orthorhombic lanthanum ruthenium phosphide (LaRu2P) (Cmcm); r2SCAN meta-GGA; AU: 0.36
Ba2SnS3F2 (Pnma), electrons; r2SCAN with spin–orbit coupling; (PF/τ)_max (300 K): 4.3 ×10¹⁰ W/(m K² s); (PF/τ)_max (600 K): 7.6 ×10¹⁰ W/(m K² s); (PF/τ)_max (900 K): 8.8 ×10¹⁰ W/(m K² s)
P6/mmm TaB2(0001) on Fdd2 PdF4(100); r2SCAN+rVV10; interfacial dipole shift: -5.82 eV
tetragonal Hf3Ge(100) on top of orthorhombic SrBi2Ta2O9(100); r2SCAN+rVV10 (remark: this method failed a lab check: work of separation); work of separation per unit area: 5.00 J/m^2
monoclinic intermetallic Ni4Pd2Pt3 (C2/m); r2SCAN with spin–orbit coupling; MAE/V: 3.15 MJ/m³; magnetic anisotropy ΔE: 0.59 meV per magnetic atom; μ₀H_a: 16 T; dimensionless magnetic hardness (κ): 3.91; upper limit of the energy product: 52 kJ/m³
orthorhombic intermetallic SrPtAl (Pbcm); r2SCAN meta-GGA; electric field gradient Vzz at Pt: 20.8 ×10²¹ V/m²; Pt-site field-gradient asymmetry parameter: 0.42
tetragonal yttrium platinum gold germanide (Y2Pt3AuGe4) (P-4m2), Au-197 Moessbauer spectrometry; r2SCAN meta-GGA; Mössbauer quadrupole splitting of gold: -0.58 mm/s; electric field gradient Vzz at Au: -5.43 ×10²¹ V/m²; Au-site field-gradient asymmetry parameter: 0.00
orthorhombic Au2SrSiTe4 (I222); r2SCAN+rVV10; electric field gradient Vzz at Au: -35.7 ×10²¹ V/m²; Au-site field-gradient asymmetry parameter: 0.08
orthorhombic dicobalt carbide (Pnnm); r2SCAN with spin–orbit coupling; MAE/V: 1.13 MJ/m³; magnetic anisotropy ΔE: 0.095 meV per magnetic atom
orthorhombic intermetallic Ba6IrAu2 (Pnnm); r2SCAN meta-GGA; electric field gradient Vzz at Ir: 2.05 ×10²¹ V/m²; Ir-site field-gradient asymmetry parameter: 0.50; unsigned quadrupole coupling constant (QCC) of Ir: 40.5 MHz; highest ν_NQR(Ir): 21.1 MHz; electric field gradient Vzz at Au: 5.58 ×10²¹ V/m²; Au-site field-gradient asymmetry parameter: 0.02
P42/nmc ZrO2(100) on P3221 SiO2(10-10); r2SCAN+rVV10 with HSE06 band edges; VBO (ZrO2 − SiO2): 0.62 eV; CBO (ZrO2 − SiO2): -1.55 eV
trigonal barium tetragermanate (P321), Sb_Ge defect, 6g site at (0.15, 0.66, 0.59), under growth conditions most favorable to the defect; r2SCAN with HSE06 band edges (remark: The perfect crystal gains by a distortion that a defect or a carrier set off in another calculation, so it is probably unstable at 0 K, and these numbers are for the undistorted form); formation energy for EF in the middle of the band gap: 0.31 eV